formula & symmetry & case & functional & remark & result \\
\hline
AgCuF6 & No. 148 & - & r²SCAN & - & maximum spin magnetic moment on a single atom 1.069 μB \\
Rb2PdCl3I & No. 38 & - & GGA-PBEsol & - & isotropic shear modulus μ (Hill approximation) 7.04 GPa; polycrystalline Young's modulus (Hill) 17.67 GPa; isotropic Poisson ratio (VRH) 0.256; longitudinal sound velocity vl (polycrystalline) 2.444 km/s; polycrystalline transverse sound velocity 1.400 km/s; θD from the mean sound velocity 143.3 K \\
Y3Pd4Ga4 & No. 12 & neutral point defect v_Pd (6-fold site), simulation box of 33 atoms & BEEF-vdW & doubtful: the average over energy may be far from the value at the Fermi level itself, and can even change the other way & DOS near EF (about ±0.4 eV) 0.584 states/eV per atom \\
KLaTi2O6 & No. 123 & point defect N_O (site 2 of 3), 16.7% N doping & r²SCAN & doubtful & maximum spin magnetic moment on a single atom 0.555 μB \\